Compound	Space group	Case	Method	Remark	Result
amorphous Si3N4 network	-	one Ar atom	transition-state theory on r²SCAN on r²SCAN+rVV10 geometries	not checked against measurements; a learned potential made the glass; uncertain by an order of magnitude or more; a real film may be far more permeable; in some cells a lower path may be missing, or the gas only turns or shifts at the saddle, or counted from a lower form of the glass	log10 of the permeability in mol/(m s Pa) (dilute gas, 25 °C, median over 5 cells) -142.6; log10 of the permeability in mol/(m s Pa) (dilute gas, 200 °C, median over 5 cells) -95.2; log10 of the permeability in mol/(m s Pa) (dilute gas, 400 °C, median over 5 cells) -71.2; log10 of the permeability in mol/(m s Pa) (dilute gas, 900 °C, median over 5 cells) -47.0
substrate-free ZrO2 film with a thickness of 8 cation layers, cut parallel to the (101) plane of the polar Pca21 crystal	-	polar axis [001], NH occupying surface O sites at a coverage of 1 per 37 Å² on each face	one-shot HSE06 on r²SCAN+rVV10 orbitals and geometries	not checked against measurements; it may have no barrier to the lower form; sensitive to the arrangement of H; only metastable; the k-mesh can miss a band edge	electron affinity (from the bulk band edge, polarization's positive face) 0.58 eV; electron affinity (from the bulk band edge, polarization's negative face) 2.85 eV
4H-SiC	P63mc	vacancy of C next to a vacancy of Si, 4H polytype, charge +1, spin 3/2, on the hexagonal site of C and the hexagonal site of Si, about C3v symmetry, nucleus: Si with 4 C at 1.88 to 1.89 Å, 3.58 Å from the atom with the most spin, mean of 3 alike	r²SCAN on HSE06 geometries	a state with opposed spins is lower; not HSE06's ground state; the isotropic part lacks core polarization	isotropic ²⁹Si hyperfine coupling a 0.95 MHz; axial ²⁹Si hyperfine coupling b (A∥ = a + 2b) -0.10 MHz
pristine m-HfO2(-111)	-	ordered monolayer of the phosphonic acid C10H6F17O3P (R-PO(OH)2 → RPO3H* + H*, R = 1H,1H,2H,2H-perfluorodecyl, H* on a surface anion), surface density 2.29 molecules per nm², 1 in each cell	optB88-vdW on rev-vdW-DF2 geometries	this kind of calculation missed its lab check; such changes were mostly too negative; protons moved, so the layer isn't quite the equation's product	change in work function on coating (the step in the vacuum level, with no band bending) -0.01 eV
bare Mo(110)	-	tetrakis(dimethylamido)hafnium adsorbed on a full inhibitor layer of aniline (bound by aniline → C6H6N* + ½ H2; 2.6 per nm²), less one molecule per cell,, 1.54 nm² cell	r²SCAN+rVV10	not checked against measurements	molecular adsorption energy (negative if bound) -1.11 eV
hydrogen adatom on CO-precovered iridium (111) (5.6 × 10¹⁴ CO per cm²)	-	supercell area of 1.61 nm²	rev-vdW-DF2	-	net Bader charge on the adsorbate -0.06 e; work function change on adsorption -0.01 eV; highest harmonic wavenumber of the adsorbate 2107 cm-1
a-InGaZnO (In:Ga:Zn = 1:1:4)	-	Zn atom (bonded to 4 O; 3.59 Å from the defect) at an O vacancy (charge +2; the missing O was bonded to 1 In, 1 Ga and 1 Zn; nearest metals In at 2.3 Å, Zn at 2.5 Å, Ga at 2.7 Å, In at 3.4 Å and In at 3.5 Å)	HSE06 on r²SCAN geometries	such values missed their lab check; a learned potential made the glass	quadrupole coupling C_Q of ⁶⁷Zn 25.2 MHz
symmetric [1-210] tilt GB on the (40-41) plane in hcp Ru	-	-	RPBE	the same calculation in r2SCAN missed its lab check	grain boundary energy 1.632 J/m²
Cu2O	Pn-3m	silver substituting for copper, atoms exchanged with reservoirs of the pure elements	r²SCAN with HSE06 band edges	not converged with the cell's size; not checked against measurements	formation energy with Fermi level in mid gap 0.49 eV; most stable charge with Fermi level in mid gap 0.00 e
TaH2 adsorbed on N-terminated ε-TaN(10-11)	-	-	rev-vdW-DF2	-	shortest bond from adsorbate Ta to surface N 2.01 Å; shortest bond from adsorbate Ta to surface Ta 2.77 Å; shortest bond from adsorbate H to surface Ta 1.93 Å; longest Ta-H bond length within the adsorbate 1.93 Å
bare Si(100) slab with buckled Si–Si dimers in p(2×2) periodicity	-	GeCl4 adsorbed, surface cell area 1.18 nm²	r²SCAN+rVV10	a lower, reacted state exists	change in the cell's dipole moment on adsorption (positive if its positive end points outward) 0.16 e Å; zero-point correction to the adsorption energy 0.01 eV; harmonic entropy of adsorption (250 °C, 1 bar) -148 J/(mol K)
isolated system of one neutral nickel atom and one neutral ruthenium atom	-	lowest state found, E(AB) − E(A) − E(B)	scalar-relativistic ωB97M-V	not checked against measurements	interaction energy (1.3 Å apart) 23.68 eV; interaction energy (1.4 Å apart) 13.71 eV; interaction energy (1.5 Å apart) 7.689 eV; interaction energy (1.6 Å apart) 4.082 eV; interaction energy (1.8 Å apart) -0.024 eV; interaction energy (2 Å apart) -1.268 eV
hydroxylated α-Al2O3(0001) (15.3 nm⁻² bridging OH) with 5.1 nm⁻² of the OH exchanged for Cl	-	1.37 nm² supercell	r²SCAN+rVV10	a rebuilt layer, which a real surface needn't reach	mean Bader charge before the modification (surface Al bonded to 1 Cl of the added atoms) 2.60 e; mean Bader charge after the modification (surface Al bonded to 1 Cl of the added atoms) 2.58 e; mean length of the intact back bonds to O before the modification (surface Al bonded to 1 Cl of the added atoms) 1.892 Å; mean length of the intact back bonds to O after the modification (surface Al bonded to 1 Cl of the added atoms) 1.851 Å
Mo-for-W substitution in amorphous W36Si14N50	-	site average	PBEsol on r²SCAN geometries	not checked against measurements; a learned potential made the glass	substitution energy (against bulk Mo and bulk W) -0.30 eV
a-SiO2 (4.1 OH/nm²)	-	reaction Mo(CO)6 → Mo(CO)5* + CO at a full inhibitor layer of (dimethylamino)trimethylsilane (bound by SiMe3(NMe2) + H* → SiC3H9* + C2H7N; 2.8 per nm²), less one molecule per cell,, 1.45 nm² supercell, gas pressure 10 Pa	transition-state theory on r²SCAN+rVV10	not checked against measurements; one patch of a glass that a learned potential made; the slab has a lower form; with estimated vibrations	log10 of the rate constant of desorption of the gaseous product in s⁻¹ (250 °C) 12.6; log10 of the reaction probability per collision (250 °C) -12.3
adlayer of CuCp on Cu(111)	-	supercell area of 0.9 nm²	r²SCAN+rVV10//rev-vdW-DF2	not checked against measurements; lies above a mixture of thinner and denser layers in rev-vdW-DF2	mean formation energy per adsorbate (2.2 per nm², against Cu(s), CH4(g) and H2(g)) 6.30 eV